{"formula": "CaGe₃Se₄", "sg": "#160", "xc": "B3LYP", "volume [Å³/atom]": 27}